{"compound": "trigonal Pt2HgS3", "space_group": "P-3m1", "method": "r2SCAN meta-GGA", "formation energy per atom [eV atom⁻¹]": -0.45}
{"compound": "orthorhombic SrBiO5N", "space_group": "Cmcm", "method": "r2SCAN meta-GGA", "calculated band gap [eV]": 2.46}
{"compound": "Ba2IrO5", "space_group": "Pnma", "method": "r2SCAN meta-GGA", "total magnetic moment per atom [Bohr magnetons per atom]": 0.00}
{"compound": "orthorhombic V2HfO6", "space_group": "Pbcn", "method": "r²SCAN+U", "theoretical density [g/cm3]": 6.88, "energy relative to competing phases [meV per atom]": 19}
{"compound": "monoclinic Zn6Fe", "space_group": "C2/m", "method": "r2SCAN meta-GGA", "formation energy per atom [eV atom⁻¹]": 0.03}
{"compound": "(10-1)-oriented triclinic GaSb2Te2Cl4 surface", "space_group": "P-1", "system": "slab: large", "method": "r2SCAN meta-GGA", "DFT-r2SCAN CO adsorption energy [eV]": -0.19}
{"compound": "HfZr2", "space_group": "Cmcm", "method": "r2SCAN meta-GGA", "bulk modulus B0 [GPa]": 100}
{"compound": "hexagonal Ir3CeB2", "space_group": "P6/mmm", "method": "r2SCAN meta-GGA", "remark": "the magnetic order is undecided", "total magnetic moment per atom [Bohr magnetons per atom]": 0.14}
{"compound": "monoclinic K2Sb4O11", "space_group": "C2/m", "method": "r2SCAN meta-GGA", "total magnetic moment per atom [Bohr magnetons per atom]": 0.00}
{"compound": "orthorhombic Nd2SiP", "space_group": "Cmcm", "method": "HSE06 hybrid DFT", "atomic volume [Å^3/atom]": 25.1}
{"compound": "tetragonal BeCd3Te4", "space_group": "I-42m", "method": "r²SCAN+rVV10", "elastic shear modulus [GPa]": 18, "modulus of elasticity [GPa]": 48}
{"compound": "orthorhombic InZn3CuS5", "space_group": "C222_1", "method": "r2SCAN meta-GGA", "theoretical density [g/cm3]": 4.40, "energy relative to competing phases [meV per atom]": 4, "crystal binding energy relative to isolated atoms [eV atom⁻¹]": 3.38}
{"compound": "columbite Nb2MnO6", "method": "r²SCAN+U", "theoretical density [g/cm3]": 5.26, "energy relative to competing phases [meV per atom]": -59, "measured": "density 5.26 g/cm³ (columbite, pycnometry)"}
{"compound": "monoclinic RuAsTe", "space_group": "P2_1/c", "method": "HSE06 with spin-orbit coupling where it matters, averaged at 300 K, over all directions", "avg. mh* at the HSE06 level [m_0]": 0.71}
{"compound": "ErFe3Ge2", "space_group": "P6/mmm", "method": "r2SCAN meta-GGA", "theoretical density [g/cm3]": 8.76, "energy relative to competing phases [meV per atom]": 84, "DOS at the Fermi level [per eV per atom]": 0.23}
{"compound": "Gd3Y5O12", "space_group": "P1", "system": "interstitial Be", "method": "r2SCAN meta-GGA", "remark": "with the framework broken", "binding energy for single-Be insertion [eV]": -2.01}
{"compound": "CaWO4", "space_group": "I41/a", "method": "r2SCAN meta-GGA", "depth of the hole polaron level [eV]": 1.65, "EST (hole) [eV]": 0.45, "STH level depth on oxygen [eV]": 1.65}
{"compound": "orthorhombic AlInO2", "space_group": "Pna2_1", "method": "HSE06 hybrid DFT", "calculated band gap [eV]": 1.55}
{"compound": "monoclinic Zr2La2N3", "space_group": "C2/m", "system": "neutral V_N defect", "method": "r2SCAN meta-GGA", "vacancy-induced change in total magnetic moment [μB]": 0.03}
{"compound": "trigonal CrScTeO6", "space_group": "P321", "system": "neutral V_O defect, O-rich chemical potentials", "method": "r2SCAN meta-GGA", "formation enthalpy [eV]": 3.58}
{"compound": "orthorhombic ZnIr2Dy2", "space_group": "Immm", "method": "r2SCAN meta-GGA", "bulk modulus B0 [GPa]": 132}
{"compound": "orthorhombic AgC6F5", "space_group": "Cmcm", "method": "r²SCAN+rVV10", "theoretical density [g/cm3]": 3.04, "energy relative to competing phases [meV per atom]": 391, "crystal binding energy relative to isolated atoms [eV atom⁻¹]": 5.14}
{"compound": "monoclinic Bi2Pd2Sr", "space_group": "P2_1/m", "method": "r²SCAN+rVV10", "bulk modulus B0 [GPa]": 75}
{"compound": "rhombohedral FeMn3Si4", "space_group": "R3", "method": "r2SCAN meta-GGA", "bulk modulus B0 [GPa]": 191}